Relaxed structures from a DFT study of interstitial F in In2O3 (Ia-3)

They can include metastable forms, forms that only their symmetry keeps from distorting, and reference structures, such as a clean host or a free molecule. Many lattices were held, and may come from another functional. Learned potentials proposed many of the starting structures, and made any amorphous part.

A supercell with the defect (1 F, 32 In and 48 O atoms, charge -1), relaxed in r2SCAN:
81
Lattice="0 10.157 0 0 0 -10.157 -10.157 0 0" pbc="T T T"
In -5.087 0.001 -10.139
In -5.093 5.093 -10.142
In 0 5.097 -10.148
In -2.53 7.276 -10.137
O -6.506 1.345 -9.186
O -3.669 3.743 -9.187
O -8.728 6.448 -9.185
O -1.408 8.822 -9.192
O -8.785 9.297 -8.918
O -0.982 1.442 -8.83
O -9.201 3.653 -8.828
O -4.115 6.507 -8.803
O -6.05 8.728 -8.789
O -3.74 0.973 -8.732
O -6.433 4.116 -8.727
O -1.346 6.05 -8.729
In -5.098 2.53 -7.959
In -10.099 7.66 -7.938
In -2.189 0.001 -7.623
In -7.989 5.057 -7.606
In -2.884 5.079 -7.615
In -7.297 10.098 -7.576
In -0.006 2.539 -7.274
In -5.057 7.629 -7.248
F -8.659 8.658 -6.576
O -8.805 1.045 -6.535
O -1.372 4.076 -6.504
O -6.448 6.05 -6.507
O -9.297 6.316 -6.451
O -3.709 9.208 -6.502
O -6.044 1.409 -6.414
O -4.133 3.651 -6.417
O -1.046 8.702 -6.43
O -1.41 1.317 -6.042
O -8.733 3.709 -6.026
O -3.654 6.407 -6.034
O -6.317 8.785 -5.942
In -10.083 10.083 -5.153
In -5.036 0.017 -5.06
In -7.613 2.19 -5.078
In -2.545 2.865 -5.09
In -0.019 5.036 -5.061
In -5.096 5.087 -5.077
In -7.659 7.298 -5.137
In -2.539 7.961 -5.072
O -3.64 1.347 -4.091
O -6.503 3.741 -4.105
O -1.441 6.406 -4.095
O -8.701 8.806 -4.033
O -9.193 1.411 -3.762
O -0.988 3.64 -3.731
O -3.741 4.11 -3.655
O -8.821 6.045 -3.67
O -6.049 6.507 -3.734
O -4.077 8.731 -3.706
O -1.318 9.193 -3.668
O -6.407 0.984 -3.638
In -5.079 2.549 -2.872
In -0.001 7.613 -2.889
In -7.961 0.006 -2.54
In -7.276 5.098 -2.549
In -2.205 5.079 -2.529
In -2.866 10.146 -2.534
In -10.145 2.545 -2.213
In -5.079 7.62 -2.194
O -1.348 0.988 -1.439
O -8.817 4.133 -1.427
O -3.742 6.047 -1.41
O -9.209 8.733 -1.369
O -6.408 9.2 -1.425
O -4.111 1.423 -1.337
O -6.048 3.668 -1.335
O -0.973 6.504 -1.338
O -8.731 1.372 -1.004
O -1.423 3.741 -0.967
O -6.507 6.433 -0.963
O -3.651 8.817 -0.945
In -0.018 0.019 -0.044
In -2.549 2.206 0.001
In -7.621 2.884 0.001
In -7.63 7.988 -0.021

A supercell with the defect (1 F, 32 In and 48 O atoms, charge -1), relaxed in HSE06:
81
Lattice="0 10.157 0 0 0 -10.157 -10.157 0 0" pbc="T T T"
In -2.55 2.209 -10.156
In -5.087 0.002 -10.138
In -5.096 5.096 -10.14
In -0.002 5.098 -10.149
In -2.529 7.279 -10.136
O -6.503 1.348 -9.183
O -3.673 3.744 -9.181
O -8.732 6.449 -9.181
O -1.405 8.821 -9.183
O -8.786 9.295 -8.924
O -0.99 1.443 -8.832
O -9.196 3.656 -8.829
O -4.111 6.509 -8.802
O -6.055 8.733 -8.786
O -3.741 0.979 -8.732
O -6.434 4.112 -8.727
O -1.347 6.053 -8.734
In -5.1 2.53 -7.957
In -10.099 7.657 -7.935
In -2.19 0 -7.622
In -7.99 5.057 -7.605
In -2.883 5.078 -7.615
In -7.301 10.099 -7.578
In -0.006 2.537 -7.277
In -5.058 7.631 -7.246
F -8.652 8.651 -6.583
O -8.808 1.043 -6.533
O -1.373 4.07 -6.505
O -6.449 6.055 -6.503
O -9.296 6.311 -6.45
O -3.705 9.203 -6.5
O -6.052 1.405 -6.415
O -4.13 3.65 -6.415
O -1.044 8.703 -6.427
O -1.409 1.318 -6.051
O -8.735 3.705 -6.032
O -3.656 6.406 -6.04
O -6.312 8.786 -5.941
In -10.084 10.084 -5.151
In -5.035 0.017 -5.059
In -7.614 2.19 -5.078
In -2.544 2.863 -5.09
In -0.019 5.035 -5.062
In -5.098 5.086 -5.077
In -7.657 7.301 -5.136
In -2.537 7.958 -5.073
O -3.639 1.345 -4.088
O -6.504 3.741 -4.1
O -1.443 6.403 -4.089
O -8.702 8.809 -4.035
O -9.185 1.409 -3.76
O -0.991 3.639 -3.733
O -3.742 4.104 -3.654
O -8.821 6.053 -3.674
O -6.052 6.502 -3.731
O -4.07 8.731 -3.705
O -1.318 9.185 -3.669
O -6.403 0.99 -3.636
In -5.08 2.55 -2.869
In 0 7.613 -2.889
In -7.958 0.006 -2.541
In -7.279 5.1 -2.549
In -2.209 5.079 -2.529
In -2.864 10.145 -2.535
In -10.146 2.544 -2.215
In -5.079 7.62 -2.195
O -1.345 0.99 -1.44
O -8.82 4.129 -1.428
O -3.744 6.054 -1.406
O -9.204 8.735 -1.373
O -6.406 9.196 -1.422
O -4.104 1.424 -1.337
O -6.054 3.673 -1.334
O -0.979 6.503 -1.338
O -8.73 1.373 -1.008
O -1.424 3.742 -0.975
O -6.508 6.434 -0.968
O -3.651 8.82 -0.949
In -0.017 0.019 -0.043
In -7.62 2.884 0
In -7.631 7.99 -0.021

A supercell with the defect (1 F, 32 In and 48 O atoms, charge -1), relaxed in PBEsol:
81
Lattice="0 10.157 0 0 0 -10.157 -10.157 0 0" pbc="T T T"
In -5.088 0 -10.138
In -5.095 5.095 -10.14
In 0 5.097 -10.148
In -2.529 7.275 -10.137
O -6.507 1.344 -9.183
O -3.672 3.743 -9.185
O -8.727 6.445 -9.183
O -1.406 8.821 -9.189
O -8.786 9.293 -8.918
O -0.986 1.44 -8.83
O -9.199 3.653 -8.827
O -4.112 6.506 -8.802
O -6.052 8.728 -8.79
O -3.74 0.977 -8.734
O -6.434 4.112 -8.729
O -1.344 6.053 -8.73
In -5.098 2.529 -7.96
In -10.098 7.66 -7.941
In -2.189 0.002 -7.623
In -7.989 5.056 -7.605
In -2.884 5.078 -7.615
In -7.294 10.098 -7.575
In -0.006 2.538 -7.274
In -5.056 7.63 -7.247
F -8.662 8.661 -6.573
O -8.804 1.046 -6.533
O -1.372 4.074 -6.503
O -6.445 6.052 -6.508
O -9.294 6.316 -6.45
O -3.71 9.208 -6.5
O -6.046 1.407 -6.415
O -4.132 3.653 -6.418
O -1.046 8.703 -6.431
O -1.407 1.319 -6.046
O -8.734 3.71 -6.026
O -3.653 6.407 -6.037
O -6.318 8.786 -5.943
In -10.083 10.084 -5.152
In -5.035 0.019 -5.059
In -7.612 2.188 -5.077
In -2.546 2.865 -5.091
In -0.02 5.035 -5.06
In -5.097 5.088 -5.078
In -7.66 7.294 -5.137
In -2.538 7.962 -5.073
O -3.639 1.347 -4.087
O -6.502 3.741 -4.102
O -1.441 6.406 -4.092
O -8.703 8.805 -4.032
O -9.19 1.407 -3.76
O -0.992 3.64 -3.731
O -3.741 4.109 -3.658
O -8.821 6.047 -3.673
O -6.053 6.506 -3.735
O -4.075 8.732 -3.707
O -1.319 9.191 -3.671
O -6.406 0.987 -3.639
In -5.078 2.55 -2.872
In -0.002 7.613 -2.89
In -7.961 0.006 -2.54
In -7.276 5.098 -2.549
In -2.206 5.078 -2.529
In -2.866 10.144 -2.533
In -10.144 2.545 -2.213
In -5.079 7.62 -2.194
O -1.348 0.991 -1.439
O -8.817 4.131 -1.425
O -3.742 6.05 -1.407
O -9.209 8.735 -1.369
O -6.408 9.198 -1.425
O -4.108 1.42 -1.338
O -6.051 3.672 -1.336
O -0.976 6.502 -1.339
O -8.732 1.371 -1.004
O -1.42 3.74 -0.97
O -6.506 6.433 -0.967
O -3.653 8.817 -0.947
In -0.019 0.02 -0.043
In -2.55 2.207 0
In -7.62 2.885 0
In -7.63 7.989 -0.023

A supercell with the defect (1 F, 32 In and 48 O atoms, charge -1), relaxed in RPBE:
81
Lattice="0 10.157 0 0 0 -10.157 -10.157 0 0" pbc="T T T"
In -7.62 2.885 -10.155
In -5.086 -0.001 -10.137
In -5.097 5.097 -10.139
In 0.001 5.099 -10.149
In -2.531 7.274 -10.138
O -6.517 1.337 -9.184
O -3.661 3.751 -9.189
O -8.715 6.439 -9.19
O -1.418 8.829 -9.199
O -8.789 9.304 -8.915
O -0.982 1.452 -8.837
O -9.204 3.643 -8.834
O -4.116 6.518 -8.807
O -6.046 8.715 -8.796
O -3.745 0.974 -8.723
O -6.429 4.117 -8.717
O -1.337 6.052 -8.72
In -5.098 2.531 -7.962
In -10.101 7.66 -7.951
In -2.186 0.002 -7.625
In -7.993 5.055 -7.605
In -2.884 5.08 -7.615
In -7.284 10.101 -7.576
In -0.007 2.539 -7.274
In -5.055 7.63 -7.244
F -8.661 8.66 -6.574
O -8.805 1.047 -6.547
O -1.368 4.076 -6.514
O -6.439 6.046 -6.521
O -3.714 9.214 -6.51
O -6.037 1.418 -6.407
O -4.136 3.642 -6.412
O -9.305 6.32 -6.448
O -1.048 8.689 -6.431
O -1.415 1.311 -6.039
O -8.724 3.714 -6.02
O -3.643 6.4 -6.032
O -6.32 8.789 -5.932
In -10.083 10.083 -5.153
In -5.03 0.022 -5.057
In -7.61 2.186 -5.076
In -2.547 2.865 -5.093
In -0.022 5.03 -5.056
In -5.098 5.086 -5.079
In -7.659 7.284 -5.135
In -2.539 7.962 -5.072
O -3.626 1.343 -4.085
O -6.513 3.745 -4.104
O -1.452 6.399 -4.097
O -8.689 8.805 -4.031
O -9.197 1.415 -3.767
O -0.993 3.626 -3.735
O -8.828 6.037 -3.661
O -6.051 6.516 -3.741
O -4.077 8.721 -3.71
O -1.311 9.197 -3.663
O -6.399 0.982 -3.627
O -3.748 4.114 -3.648
In -5.078 2.551 -2.87
In -0.002 7.611 -2.893
In -7.961 0.007 -2.539
In -7.274 5.098 -2.548
In -2.207 5.078 -2.528
In -2.865 10.143 -2.532
In -10.143 2.547 -2.213
In -5.081 7.62 -2.194
O -1.343 0.993 -1.452
O -8.823 4.135 -1.436
O -3.751 6.046 -1.418
O -9.215 8.724 -1.364
O -6.401 9.203 -1.435
O -4.114 1.43 -1.33
O -6.046 3.661 -1.327
O -0.974 6.513 -1.334
O -8.721 1.368 -1.002
O -1.43 3.748 -0.964
O -6.518 6.428 -0.962
O -3.642 8.823 -0.943
In -0.022 0.022 -0.048
In -2.55 2.208 -0.001
In -7.63 7.992 -0.023
